Calculated properties

According to DFT (r2SCAN), SrY2F8 in C2/m has an energy above the convex hull of 22 meV/atom, a cohesive energy (E_coh) of 5.96 eV atom⁻¹ and a ρ of 4.78 g cm⁻³.
According to DFT (r2SCAN), Ca6HfS8 in Fm-3m, no. 225 has an ω_max of 347 1/cm, a highest long-wavelength LO phonon frequency ω_LO of 347 1/cm, a ⟨ω_ph⟩ of 204 1/cm, a Debye temperature from the mean phonon frequency of 391 K, a maximum phonon gap width Δω_max of 0 1/cm and a ZPE of 37.9 meV/atom.
According to r2SCAN with spin–orbit coupling, free carriers (electrons) in Sr2AuP in P2_1/m, no. 11 (remark: The undoped crystal's own electrons and holes change the coefficient by 10 μV/K or more up to 10¹⁸ per cm³ at 900 K, and the second set's often at heavier doping and lower temperature too. Those values hang on the gap, and on giving electrons and holes the same relaxation time. r2SCAN usually makes a gap too narrow. HSE06 gives these bands a gap of 1.18 eV) has a thermopower at room temperature for a doping level of 1e+18 cm⁻³ of -475 μV K⁻¹, a thermopower at room temperature for a doping level of 1e+19 cm⁻³ of -279 μV K⁻¹, a thermopower at room temperature for a doping level of 1e+20 cm⁻³ of -101 μV K⁻¹ and a thermopower at room temperature for a doping level of 1e+21 cm⁻³ of -41 μV K⁻¹.
At the r2SCAN+U level, CuCrO2 in P63/mmc shows an average frequency weighted by the Cu partial VDOS of 165 1/cm, an average frequency weighted by the Cr partial VDOS of 319 1/cm and an average frequency weighted by the O partial VDOS of 513 1/cm.